Computed values

[SOGGA11] ScInN2 (P4/nmm): single-crystal elastic constant C13 = 125.2 GPa, single-crystal elastic constant C33 = 342.4 GPa, single-crystal elastic constant C44 = 144.1 GPa, Poisson's ratio (Voigt–Reuss–Hill average) = 0.227, polycrystalline longitudinal elastic wave velocity v_l = 7.616 km/s, transverse elastic wave velocity in the polycrystal = 4.526 km/s
[DFT-PBEsol] rhombohedral manganese gallium boride Mn2GaB6 (R-3m, rhombohedral): single-crystal elastic constant C13 = 88.02 GPa, single-crystal elastic constant C33 = 301.2 GPa, single-crystal elastic constant C44 = 43.15 GPa, maximum local spin moment = 2.328 Bohr magnetons, Poisson's ratio (Voigt–Reuss–Hill average) = 0.312, polycrystalline longitudinal elastic wave velocity v_l = 7.660 km/s